Calculated properties

compound; theory; shortest bond from adsorbate N to surface Rh [Å]; C-N bond length within the adsorbate [Å]
HN(CH3)2_ads on rhodium (111); rev-vdW-DF2; 2.17; 1.48